Calculated properties

Task: estimate the rev-vdW-DF2 result for a (001) thin film of intermetallic YbPdZn (thickness t ≈ 8 Å).
Answer: density of states within about 0.2 eV of the Fermi level 0.480 states/eV per atom

Q: What does r²SCAN+D4 give for an isolated sheet of Sb2Te3 (P-3m1, No. 164) (2-layer)?
A: The ionization energy is 4.86 eV.